Computed values

MN15-L run on bcc Hf finished: electronic density of states near the Fermi level (within about 0.4 eV) = 1.875 states/eV per atom
r²SCAN run on TiTaCo2Al4 (P4mm, no. 99), zinc atom occupying an aluminum lattice site (Zn(Al)) (next to 4 Co and 4 Ti), 12.5% Zn finished: electronic density of states near the Fermi level (within about 0.4 eV) = 0.635 states/eV per atom
GGA-PBEsol run on Sc3Pd2Ni (P-3m1, no. 164) finished: electronic density of states near the Fermi level (within about 0.4 eV) = 0.718 states/eV per atom, G_VRH = 44.47 GPa, VRH Young's modulus = 119.0 GPa, elastic stiffness c11 = 184.1 GPa, elastic stiffness c12 = 94.45 GPa, elastic stiffness c13 = 89.34 GPa
HSE run on CaPdIn5 (P4/mmm, no. 123), neutral interstitial nitrogen (N(i)), 28-atom cell finished: electronic density of states near the Fermi level (within about 0.4 eV) = 0.318 states/eV per atom
vdW-DF-cx run on Pd2Au3Cu (C2/m, no. 12) finished: electronic density of states near the Fermi level (within about 0.4 eV) = 0.480 states/eV per atom
r²SCAN run on Cu2In3 (P-3m1, no. 164), zinc atom occupying an indium lattice site (Zn(In)) (11-fold site), 1 in 18 finished: electronic density of states near the Fermi level (within about 0.4 eV) = 0.327 states/eV per atom
HSE12s run on Ba5Al5Si (P-6m2, no. 187), neutral aluminum vacancy (V(Al)) (3-fold site), 44-atom cell (remark: doubtful) finished: electronic density of states near the Fermi level (within about 0.4 eV) = 0.358 states/eV per atom
HSE run on L12 PdCu3 (Pm-3m), Ta substituting for Pd, 1 in 8 finished: electronic density of states near the Fermi level (within about 0.4 eV) = 0.257 states/eV per atom